Q: What does r²SCAN give for the (100) surface of CaNi2In2 (I4/mmm) (4.3 Å film)?
A: The density of states within about 0.2 eV of the Fermi level is 0.685 states/eV per atom.

Q: What does GGA-PBEsol give for a slab cut parallel to the (100) plane of ordered Hf$_{0.5}$Ti$_{0.5}$C (about 10 Å thick ({110} on the underlying cubic axes), with Mo for the outermost Ti)?
A: The density of states within about 0.2 eV of the Fermi level is 0.448 states/eV per atom.

Task: estimate the optB88-vdW result for Ru$_{4}$PdSi$_{5}$ (P4/mmm).
Answer: density of states within about 0.2 eV of the Fermi level 0.219 states/eV per atom

Q: What does GGA-PBEsol give for the (100) SrLa$_{4}$Te$_{5}$ surface (I4/mmm) (9.1 Å film)?
A: The density of states within about 0.2 eV of the Fermi level is 0.710 states/eV per atom.

Q: What does v2-sregTM give for the (001) surface of Mg2Sc2Zr (I4/mmm) (11.0 Å film)?
A: The density of states within about 0.2 eV of the Fermi level is 1.050 states/eV per atom.

Q: What does GGA-PBEsol give for the (10-11) surface of Mn3Ge2 (R-3m) (8.4 Å film) (remark: doubtful: the cells may be in different spin or electronic states, so their differences needn't come from the stated change)?
A: The density of states within about 0.2 eV of the Fermi level is 0.926 states/eV per atom, the spin polarisation near the Fermi level is 10.94 % and the largest spin moment on one atom is 2.279 μB.

Q: What does GGA-PBEsol give for the (100) surface of BaZrIr (P4/nmm) (9.3 Å film)?
A: The density of states within about 0.2 eV of the Fermi level is 1.185 states/eV per atom.

Task: estimate the vdW-DF2 result for a slab cut parallel to the (101) plane of Sr$_{6}$Sb$_{3}$O$_{2}$ (about 15 Å thick (on the ordered crystal's own axes), with S for the outermost O).
Answer: density of states within about 0.2 eV of the Fermi level 0.530 states/eV per atom

Task: estimate the r²SCAN+D3(BJ) result for the (110) Sc$_{6}$S$_{5}$ surface (C2/m) (5.2 Å film).
Answer: density of states within about 0.2 eV of the Fermi level 0.747 states/eV per atom

Q: What does vdW-DF3-opt2 give for the (100) Pt$_{4}$Ag surface (I4/m) (9.4 Å film)?
A: The density of states within about 0.2 eV of the Fermi level is 1.512 states/eV per atom.

Task: estimate the GGA-PBEsol result for the (110) Ta$_{3}$V surface (Fm$\bar{3}$m) (6.8 Å film).
Answer: density of states within about 0.2 eV of the Fermi level 1.408 states/eV per atom

Task: estimate the WC result for the (001) MgYGe surface (I4/mmm) (22.7 Å film).
Answer: density of states within about 0.2 eV of the Fermi level 0.293 states/eV per atom